Simulation summary

Formula	Space group	Theory	Result
La2ScMg6	No. 191	r²SCAN	mean Bader basin volume (La) 32.3 Å³; mean Bader basin volume (Sc) 23.9 Å³; mean Bader basin volume (Mg) 21.9 Å³
LaCrO4(OH)	P21/c	r²SCAN	mean Bader basin volume (La) 17.8 Å³; mean Bader basin volume (Cr) 7.1 Å³; mean Bader basin volume (O) 15.4 Å³; mean Bader basin volume (H) 3.0 Å³
Y6AlS5	No. 12	r²SCAN	mean Bader basin volume (Y) 15.9 Å³; mean Bader basin volume (Al) 32.6 Å³; mean Bader basin volume (S) 27.7 Å³
Ba2Sr5B4S13	C2/c	r²SCAN	mean Bader basin volume (Ba) 26.3 Å³; mean Bader basin volume (Sr) 18.9 Å³; mean Bader basin volume (B) 4.1 Å³; mean Bader basin volume (S) 31.6 Å³
Tc2P3	No. 12	r²SCAN	mean Bader basin volume (Tc) 13.7 Å³; mean Bader basin volume (P) 14.8 Å³
Na3Nd2ErTe6	No. 12	r2SCAN+rVV10	mean Bader basin volume (Na) 10.1 Å³; mean Bader basin volume (Nd) 21.2 Å³; mean Bader basin volume (Er) 17.1 Å³; mean Bader basin volume (Te) 49.1 Å³
Ti3MnRu2	P4/mmm	r²SCAN	mean Bader basin volume (Ti) 9.8 Å³; mean Bader basin volume (Mn) 17.1 Å³; mean Bader basin volume (Ru) 20.0 Å³
YAgBi2	No. 129	r2SCAN+rVV10	mean Bader basin volume (Y) 17.4 Å³; mean Bader basin volume (Ag) 21.5 Å³; mean Bader basin volume (Bi) 32.4 Å³
GaIBr	No. 1	r2SCAN+rVV10	mean Bader basin volume (Ga) 17.8 Å³; mean Bader basin volume (I) 49.3 Å³; mean Bader basin volume (Br) 40.7 Å³
Y4RuPd	No. 15	r²SCAN	mean Bader basin volume (Y) 20.7 Å³; mean Bader basin volume (Ru) 32.0 Å³; mean Bader basin volume (Pd) 39.3 Å³
Cr3GeN	P-4m2	r²SCAN	mean Bader basin volume (Cr) 10.9 Å³; mean Bader basin volume (Ge) 20.7 Å³; mean Bader basin volume (N) 9.9 Å³
La4RhSn2	P21/m	r²SCAN	mean Bader basin volume (La) 27.7 Å³; mean Bader basin volume (Rh) 28.1 Å³; mean Bader basin volume (Sn) 43.4 Å³